Simulation summary

Crystal, System, Functional, Remark, Result
amorphous-phase GeO₂, "reaction Ge-O + HF → Ge-F + H-O of one molecule with one Ge-O bond, at one 1.76 Å bond picked for a low transition state, with the attacked Ge bonded to 4 O, and the leaving O to 2 Ge at an angle of 110° to the bond, in the product", r²SCAN+rVV10, a learned potential made the glass; the attacked bond doesn't fully break, net Bader charge of the germanium atom under attack 2.58 e; Bader effective charge of the departing O atom -1.28 e; Bader charge on the F atom of the molecule -0.73 e; net atomic charge of the transferred H from Bader analysis 0.69 e
amorphous GeS2, "reaction Ge-S + HF → Ge-F + H-S of one molecule with one Ge-S bond, at one 2.23 Å bond picked as typical, with the attacked Ge bonded to 4 S, and the leaving S to 2 Ge at an angle of 109° to the bond, in the product", r²SCAN+rVV10, a learned potential made the glass, net Bader charge of the germanium atom under attack 1.69 e; Bader effective charge of the departing S atom -0.29 e; Bader charge on the F atom of the molecule -0.72 e; net atomic charge of the transferred H from Bader analysis 0.01 e